Computed values

We ran HSE06 on β-lithium aluminide ((110) in-plane biaxial strain of +2.25%, no out-of-plane cell relaxation) and found that its calculated band gap is 0.00 eV. In the lab, unstrained LiAl (NaTl type, Fd-3m) shows a band gap of 0 eV (metallic, no gap).